Computed values

CuAgGeS3 [P1] by DFT (r2SCAN) → harmonic mean of the directional hole effective masses 0.437 m_e, formation energy referenced to the Cc phases of Cu2GeS3 and Ag2GeS3 9.244 meV/atom
BaCaTiSe4 [P2_1/m] by DFT-PBEsol (remark: doubtful) → harmonic mean of the directional hole effective masses 1.036 m_e
BiSb7O12 [P1] by DFT-PBEsol → harmonic mean of the directional hole effective masses 1.211 m_e, formation energy referenced to the P21/c phases of Bi2O3 and Sb2O3 0.401 meV/atom
Mg2Cd3S3Se2 [R3m] by r2SCAN+D4 → harmonic mean of the directional hole effective masses 0.440 m_e
Sr3GeN3 [R-3] by DFT (r2SCAN) → harmonic mean of the directional hole effective masses 0.944 m_e
Li3Hg2In3Se6S2 [P1] by HISS → harmonic mean of the directional hole effective masses 0.480 m_e, formation energy referenced to the P-4 phases of Li3Hg2In3Se8 and Li3Hg2In3S8 2.396 meV/atom
In4AlP2Sb3 [C2] by PBEsol+D3 (remark: doubtful: the gap is so narrow that the bands may be inverted) → harmonic mean of the directional hole effective masses 0.051 m_e
CsBiSTe [R3m] by r2SCAN+D4 (remark: doubtful) → harmonic mean of the directional hole effective masses 0.685 m_e
FrLuS2 [P63/mmc] by DFT-PBEsol → harmonic mean of the directional hole effective masses 0.512 m_e, Voigt–Reuss–Hill shear modulus 28.80 GPa, VRH-averaged elastic modulus E 71.90 GPa, stiffness matrix element C11 84.28 GPa, stiffness matrix element C12 27.34 GPa
Zn12SbAs7O24 [P1] by hybrid DFT (HSE06) (remark: doubtful) → harmonic mean of the directional hole effective masses 3.356 m_e
Al2AsN [Cm] by SG4 (remark: doubtful) → harmonic mean of the directional hole effective masses 0.571 m_e
Be2Ge2PSb2As [P1] by hybrid DFT (HSE06) → harmonic mean of the directional hole effective masses 0.167 m_e, formation energy referenced to the C2 phases of Be2Ge2PAs3 and Be2Ge2PSb3 6.595 meV/atom
ordered MgS0.6Te0.4 [Immm] by TASK → harmonic mean of the directional hole effective masses 0.418 m_e
CuAgHPS4 [P1] by DFT (r2SCAN) (remark: doubtful) → harmonic mean of the directional hole effective masses 1.311 m_e
LiTlCl4 [C2/m], two-dimensional crystal, 2 layers by r2SCAN+D3(BJ) (remark: doubtful) → harmonic mean of the directional hole effective masses 1.453 m_e
Ga6Se5S [Cm], two-dimensional crystal, 1 layer by HISS (remark: doubtful) → harmonic mean of the directional hole effective masses 2.881 m_e